Compound & Symmetry & Case & Functional & Remark & Result & lab value \\
\hline
tetragonal Na₃CrO₄ & I4̄2m & - & r2SCAN+U & the magnetic order is undecided & maximum local magnetic moment 0.79 μ_B; μ_0M_s 0.10 T; energetic preference for ferromagnetism over the lowest-lying alternative ordering 0.0 meV per magnetic atom & - \\
cubic Ca₂IrAu & Fm3̄m & - & PBE & - & ΔH_f -0.46 eV per atom & - \\
Lu2Cu2In & P4/mbm & - & r2SCAN & - & volume per atom 19.7 Å³ per atom & - \\
hexagonal UPdP & P6₃/mmc & - & PBE & - & magnetization M 1.00 μB/atom & - \\
BaIr2 & Fd-3m & - & r2SCAN & - & magnetization M 0.18 μB/atom & - \\
orthorhombic Cs₃TlSn₄ & Ama2 & - & PBE & - & mass density 4.46 g/cm³; cohesive energy (E_coh) 2.38 eV per atom & - \\
cubic quadruple perovskite LaMn₇O₁₂ & - & - & r2SCAN & - & computed band-gap energy 0.00 eV & - \\
rhombohedral CoPdCl₆ & R3̄ & - & r2SCAN+U & - & magnetization M 0.00 μB/atom & - \\
InSe & I-4 & - & vdW-DF3-opt2 & - & magnetization M 0.00 μB/atom & - \\
LiClO4 & Cmcm & - & r2SCAN+rVV10 & - & magnetization M 0.00 μB/atom & - \\
orthorhombic molybdenum boron carbide & Cmcm & - & r2SCAN & - & volume per atom 10.3 Å³ per atom & - \\
tetragonal Re₄CoB(211) slab & I422 & treated as non-magnetic & r2SCAN & - & surface formation energy 3.10 J/m2 & - \\
tetragonal FeIrO₄ & I4₁md & - & r2SCAN+U & - & maximum local magnetic moment 3.89 μ_B; μ_0M_s 0.00 T; magnitude of the spin polarisation P at the Fermi energy 0.0 %; energetic preference for ferromagnetism over the lowest-lying alternative ordering -43.8 meV per magnetic atom & - \\
La2NI & P63/mmc & - & r2SCAN+rVV10 & - & volume per atom 25.1 Å³ per atom & - \\
monoclinic divanadium pentoxide & C2/m & - & r2SCAN & - & ΔH_f -2.42 eV per atom & V2O5 (Pmmn): formation enthalpy -2.3064 eV/atom (298 K) \\
trigonal NbTeCl & P31m & - & r2SCAN+rVV10 & - & magnetization M 0.00 μB/atom & - \\